crystal; space group; system; method; remark; A_iso(⁶⁹Ga) [MHz]; Ga-69 dipolar hyperfine constant A_dip (A∥ = A_iso + 2A_dip) [MHz]
wurtzite GaN; P63mc; B on Ga's site next to interstitial N, charge 0, spin 1/2, about Cs symmetry, nucleus: Ga with 5 N at 1.98 to 2.17 Å, 2.17 Å from the atom with the most spin; r2SCAN on HSE06 geometries; "the isotropic part lacks core polarization; in a test radical the isotropic part was over 25% off the all-electron value"; -24.7; -1.37
β-Ga₂O₃; C2/m; N_O-N_O, charge -1, spin 1/2, on the O site with 3 Ga at a mean 1.87 Å and the O site with 3 Ga at a mean 1.87 Å, about C2h symmetry, nucleus: Ga with 1 N at 1.90 Å and 5 O at 1.97 to 2.15 Å, 1.9 Å from the atom with the most spin, mean of 2 alike; PBEsol on HSE06 geometries; "this charge is never the stable one; the isotropic part lacks core polarization"; -72.3; 2.12